DFT results

Calculations on an O atom (bonded to 1 In and 3 Zn at 1.91 to 2.19 Å) in amorphous In-Ga-Zn oxide (In:Ga:Zn = 5:1:6) (defect-free, quenched sample 1) with DFT (r2SCAN) (remark: such values missed their lab check; a learned potential made the glass) yield an electric quadrupole coupling constant C_Q of the O-17 nucleus of 1.40 MHz and a quadrupolar asymmetry parameter η_Q of 0.29.
With LAK on r²SCAN geometries, we obtain for an O atom (bonded to 1 In, 1 Ga and 1 Zn; 3.42 Å from the defect) at an O vacancy holding one H (charge +1; as H on metal; the missing O was bonded to 2 Ga and 1 Zn; nearest metals Ga at 1.8 Å, Ga at 1.9 Å, Zn at 2.6 Å, Zn at 3.0 Å and Zn at 3.2 Å) in amorphous InGaZnO4 of low density (5.24 g/cm³) (remark: such values missed their lab check; a learned potential made the glass) an electric quadrupole coupling constant C_Q of the O-17 nucleus of 4.95 MHz.
Calculations on an O atom (bonded to 4 In; 2.99 Å from the defect) at an O vacancy holding two H (charge 0; as two H on metals; the missing O was bonded to 3 In and 1 Zn; nearest metals In at 2.1 Å, In at 2.2 Å, Zn at 2.3 Å, In at 3.1 Å and In at 3.2 Å) in In-Ga-Zn oxide (amorphous, 10:1:1 metal atomic ratio) with HSE06 on r²SCAN geometries (remark: such values missed their lab check; a learned potential made the glass) yield an electric quadrupole coupling constant C_Q of the O-17 nucleus of -2.88 MHz.
With DFT (r2SCAN), we obtain for an O atom (bonded to 4 Zn; 3.34 Å from the defect) (the higher in coupling of 2 such) at an O vacancy (charge 0; the missing O was bonded to 1 In and 3 Zn; nearest metals Zn at 1.7 Å, Zn at 1.8 Å, In at 2.0 Å, Zn at 2.4 Å and In at 3.3 Å) in In-Zn-O in the amorphous phase (In:Zn at. ratio 1:3) (remark: such values missed their lab check; a learned potential made the glass) an electric quadrupole coupling constant C_Q of the O-17 nucleus of 2.20 MHz and a quadrupolar asymmetry parameter η_Q of 0.59.
With DFT (r2SCAN), we obtain for an O atom (bonded to 2 In and 1 Ga at 1.86 to 2.10 Å) in In-Ga-Zn oxide (amorphous, 4:2:3 metal atomic ratio) (pristine structure from quench run 3) (remark: such values missed their lab check; a learned potential made the glass) an electric quadrupole coupling constant C_Q of the O-17 nucleus of 6.33 MHz and a quadrupolar asymmetry parameter η_Q of 0.12.
With LAK on r²SCAN geometries, we obtain for an O atom (bonded to 1 In and 3 Zn; 3.07 Å from the defect) at an O vacancy holding one H (charge -1; as H on metal; the missing O was bonded to 2 Ga and 1 Zn; nearest metals Zn at 1.9 Å, Ga at 2.0 Å, Ga at 2.7 Å, Ga at 3.2 Å and In at 3.4 Å) in amorphous In-Ga-Zn oxide (In:Ga:Zn = 1:3:2) (remark: such values missed their lab check; a learned potential made the glass; metals trap two of the electrons, and in HSE06 such forms are almost never as stable as charge +1) an electric quadrupole coupling constant C_Q of the O-17 nucleus of 1.85 MHz.
With LAK on r²SCAN geometries, we obtain for an O atom (bonded to 2 In and 2 Zn; 2.50 Å from the defect) at interstitial H (charge -1; as H on metal; nearest metals Zn at 1.8 Å, In at 1.9 Å, Zn at 2.9 Å, Ga at 3.0 Å and Zn at 3.2 Å) in amorphous In-Ga-Zn oxide (In:Ga:Zn = 1:1:2) (remark: such values missed their lab check; a learned potential made the glass; usually not the lowest form at this charge) an electric quadrupole coupling constant C_Q of the O-17 nucleus of 2.77 MHz.
Calculations on an O atom (bonded to 2 Ga and 1 Zn; 3.53 Å from the defect) at an O vacancy holding one H (charge -1; as H on metal; the missing O was bonded to 1 In, 1 Ga and 1 Zn; nearest metals Ga at 1.7 Å, In at 2.1 Å, Zn at 2.5 Å, Ga at 2.9 Å and Ga at 3.1 Å) in amorphous In-Ga-Zn oxide (In:Ga:Zn = 1:2:1) with HSE06 on r²SCAN geometries (remark: such values missed their lab check; a learned potential made the glass; it may ionize in a larger cell; metals trap two of the electrons, and in HSE06 such forms are almost never as stable as charge +1) yield an electric quadrupole coupling constant C_Q of the O-17 nucleus of 5.28 MHz.
Calculations on an O atom (bonded to 2 In, 1 Ga and 1 Zn; 2.66 Å from the defect) at interstitial H (charge -1; as H on metal; nearest metals In at 1.7 Å, Ga at 2.5 Å, Ga at 2.6 Å, Ga at 3.3 Å and Ga at 3.3 Å) in amorphous In-Ga-Zn oxide (In:Ga:Zn = 2:2:1) with HSE06 on r²SCAN geometries (remark: such values missed their lab check; a learned potential made the glass; the structure isn't a minimum in HSE06; usually not the lowest form at this charge) yield an electric quadrupole coupling constant C_Q of the O-17 nucleus of -2.41 MHz.
With LAK on r²SCAN geometries, we obtain for an O atom (bonded to 1 In, 1 Ga and 2 Zn at 1.93 to 2.22 Å) in In-Ga-Zn oxide (amorphous, 2:1:2 metal atomic ratio) (pristine structure from quench run 2) (remark: such values missed their lab check; a learned potential made the glass) an electric quadrupole coupling constant C_Q of the O-17 nucleus of 3.35 MHz.
Calculations on an O atom (bonded to 3 In and 1 Ga; 3.58 Å from the defect) at interstitial H (charge -1; as a hydroxyl; nearest metals In at 2.6 Å, In at 2.6 Å, In at 3.2 Å, Ga at 3.2 Å and In at 3.3 Å) in In-Ga-O in the amorphous phase (In:Ga at. ratio 3:1) with LAK on r²SCAN geometries (remark: such values missed their lab check; a learned potential made the glass; it may ionize in a larger cell; metals trap two of the electrons, and in HSE06 such forms are almost never as stable as charge +1) yield an electric quadrupole coupling constant C_Q of the O-17 nucleus of -1.11 MHz.
With HSE06 on r²SCAN geometries, we obtain for an O atom (bonded to 2 Ga and 1 Zn; to 3 Ga without the defect; 2.50 Å from the defect) at an O vacancy (charge +2; the missing O was bonded to 1 Ga and 2 Zn; nearest metals Zn at 2.1 Å, Ga at 2.5 Å, Zn at 2.5 Å, Ga at 2.6 Å and Ga at 3.7 Å) in Ga-Zn-O in the amorphous phase (Ga:Zn at. ratio 1:2) (remark: such values missed their lab check; a learned potential made the glass) an electric quadrupole coupling constant C_Q of the O-17 nucleus of 4.34 MHz.
With LAK on r²SCAN geometries, we obtain for an O atom (bonded to 1 In and 3 Zn; 3.33 Å from the defect) at an O vacancy holding one H (charge +1; as H on metal; the missing O was bonded to 1 In and 2 Zn; nearest metals Zn at 2.0 Å, Zn at 2.2 Å, In at 2.5 Å, Zn at 3.0 Å and In at 3.1 Å) in In-Ga-Zn oxide (amorphous, 2:1:3 metal atomic ratio) (remark: such values missed their lab check; a learned potential made the glass) an electric quadrupole coupling constant C_Q of the O-17 nucleus of 1.84 MHz.
Calculations on an O atom (bonded to 3 In; 2.97 Å from the defect) at an O vacancy (charge +2; the missing O was bonded to 4 In; nearest metals In at 2.2 Å, In at 2.4 Å, In at 2.4 Å, In at 2.7 Å and In at 4.0 Å) in amorphous In2O3 with DFT (r2SCAN) (remark: such values missed their lab check; a learned potential made the glass) yield an electric quadrupole coupling constant C_Q of the O-17 nucleus of 6.02 MHz and a quadrupolar asymmetry parameter η_Q of 0.12.
With LAK on r²SCAN geometries, we obtain for an O atom (bonded to 1 In and 2 Ga at 1.83 to 2.28 Å) in In-Ga-O in the amorphous phase (In:Ga at. ratio 1:2) (pristine structure from quench run 2) (remark: such values missed their lab check; a learned potential made the glass) an electric quadrupole coupling constant C_Q of the O-17 nucleus of -4.93 MHz.
Calculations on an O atom (bonded to 3 Ga; 2.96 Å from the defect) (the higher in coupling of 2 such) at an O vacancy (charge 0; the missing O was bonded to 3 Ga; nearest metals Ga at 1.2 Å, Ga at 1.9 Å, Ga at 2.5 Å, Ga at 3.3 Å and Ga at 3.4 Å) in Ga₂O₃ in the amorphous state with HSE06 on r²SCAN geometries (remark: such values missed their lab check; a learned potential made the glass; includes a lasting rearrangement of the glass) yield an electric quadrupole coupling constant C_Q of the O-17 nucleus of 5.62 MHz.
With LAK on r²SCAN geometries, we obtain for an O atom (of a hydroxyl; neighbours In at 2.12 Å (which has 5 O), In at 2.21 Å (6 O), Zn at 2.36 Å (5 O); H at 0.984 Å; 0.98 Å from the defect) at interstitial H (charge +1; as a hydroxyl; nearest metals Ga at 2.5 Å, In at 2.5 Å, In at 2.5 Å, Zn at 2.7 Å and In at 3.3 Å) in In-Ga-Zn oxide (amorphous, 4:1:1 metal atomic ratio) (remark: such values missed their lab check; a learned potential made the glass) an electric quadrupole coupling constant C_Q of the O-17 nucleus of -5.03 MHz and a quadrupolar asymmetry parameter η_Q of 0.53.
With HSE06 on r²SCAN geometries, we obtain for an O atom (bonded to 1 In and 3 Zn; 3.18 Å from the defect) at an O vacancy (charge +2; the missing O was bonded to 1 In, 1 Ga and 1 Zn; nearest metals Ga at 1.9 Å, In at 2.1 Å, Zn at 2.3 Å, Zn at 3.2 Å and Zn at 3.3 Å) in In-Ga-Zn oxide (amorphous, 1:1:4 metal atomic ratio) (remark: such values missed their lab check; a learned potential made the glass; includes a lasting rearrangement of the glass) an electric quadrupole coupling constant C_Q of the O-17 nucleus of -2.89 MHz.
With LAK on r²SCAN geometries, we obtain for an O atom (bonded to 2 Ga and 1 Zn; 3.50 Å from the defect) at interstitial H (charge +1; as a hydroxyl; nearest metals Ga at 2.5 Å, Zn at 2.6 Å, Ga at 2.8 Å, Ga at 3.4 Å and Zn at 3.5 Å) in amorphous Ga-Zn oxide (Ga:Zn = 5:1) (remark: such values missed their lab check; a learned potential made the glass; includes a lasting rearrangement of the glass) an electric quadrupole coupling constant C_Q of the O-17 nucleus of -4.63 MHz.
Calculations on an O atom (bonded to 1 In, 1 Ga and 1 Zn; 2.98 Å from the defect) at an O vacancy (charge 0; the missing O was bonded to 2 In and 1 Zn; nearest metals In at 2.0 Å, Zn at 2.1 Å, In at 2.6 Å, In at 2.7 Å and Ga at 3.4 Å) in In-Ga-Zn oxide (amorphous, 3:1:1 metal atomic ratio) with DFT (r2SCAN) (remark: such values missed their lab check; a learned potential made the glass; it may ionize in a larger cell) yield an electric quadrupole coupling constant C_Q of the O-17 nucleus of -2.87 MHz and a quadrupolar asymmetry parameter η_Q of 0.81.
Calculations on an O atom (bonded to 4 Zn; 1.81 Å from the defect) at an O vacancy holding two H (charge +2; as one H on metal and a hydroxyl; the missing O was bonded to 3 In and 1 Zn; nearest metals Zn at 1.9 Å, In at 2.2 Å, In at 2.2 Å, In at 2.7 Å and Zn at 3.3 Å) in In-Zn-O in the amorphous phase (In:Zn at. ratio 1:1) with LAK on r²SCAN geometries (remark: such values missed their lab check; a learned potential made the glass; the structure isn't a minimum in HSE06) yield an electric quadrupole coupling constant C_Q of the O-17 nucleus of 2.04 MHz.
Calculations on an O atom (bonded to 3 Ga; 2.69 Å from the defect) at an O vacancy (charge 0; the missing O was bonded to 3 Ga; nearest metals Ga at 1.5 Å, Ga at 1.8 Å, Ga at 2.1 Å, Ga at 3.2 Å and Ga at 3.5 Å) in In-Ga-O in the amorphous phase (In:Ga at. ratio 1:5) with HSE06 on r²SCAN geometries (remark: such values missed their lab check; a learned potential made the glass) yield an electric quadrupole coupling constant C_Q of the O-17 nucleus of 5.19 MHz.
Calculations on an O atom (bonded to 1 In, 1 Ga and 1 Zn; 3.45 Å from the defect) at interstitial H (charge -1; as H on metal; nearest metals Ga at 1.9 Å, In at 2.0 Å, Zn at 2.5 Å, In at 3.0 Å and In at 3.1 Å) in In-Ga-Zn oxide (amorphous, 2:1:1 metal atomic ratio) with HSE06 on r²SCAN geometries (remark: such values missed their lab check; a learned potential made the glass; usually not the lowest form at this charge) yield an electric quadrupole coupling constant C_Q of the O-17 nucleus of 4.30 MHz.
With LAK on r²SCAN geometries, we obtain for an O atom (bonded to 1 In and 3 Zn; 3.05 Å from the defect) at an O vacancy holding one H (charge -1; as H on metal; the missing O was bonded to 2 In, 1 Ga and 1 Zn; nearest metals Ga at 2.0 Å, In at 2.2 Å, In at 2.2 Å, Zn at 2.3 Å and In at 3.4 Å) in amorphous In-Ga-Zn oxide (In:Ga:Zn = 5:1:3) (remark: such values missed their lab check; a learned potential made the glass; it may ionize in a larger cell; metals trap two of the electrons, and in HSE06 such forms are almost never as stable as charge +1) an electric quadrupole coupling constant C_Q of the O-17 nucleus of 5.14 MHz.
Calculations on an O atom (bonded to 1 Ga and 3 Zn; 2.66 Å from the defect) at interstitial H (charge -1; as H on metal; nearest metals Zn at 1.8 Å, In at 1.9 Å, Zn at 2.5 Å, In at 2.7 Å and Ga at 3.3 Å) in In-Ga-Zn oxide (amorphous, 3:1:2 metal atomic ratio) with LAK on r²SCAN geometries (remark: such values missed their lab check; a learned potential made the glass; usually not the lowest form at this charge; includes a lasting rearrangement of the glass) yield an electric quadrupole coupling constant C_Q of the O-17 nucleus of -2.25 MHz.
With LAK on r²SCAN geometries, we obtain for an O atom (bonded to 3 Ga and 1 Zn; 3.48 Å from the defect) at an O vacancy holding one H (charge -1; as H on metal; the missing O was bonded to 1 In and 2 Ga; nearest metals Ga at 1.5 Å, In at 1.6 Å, Ga at 2.3 Å, Ga at 3.3 Å and Zn at 3.6 Å) in In-Ga-Zn oxide (amorphous, 1:4:1 metal atomic ratio) (remark: such values missed their lab check; a learned potential made the glass; metals trap two of the electrons, and in HSE06 such forms are almost never as stable as charge +1) an electric quadrupole coupling constant C_Q of the O-17 nucleus of 3.50 MHz.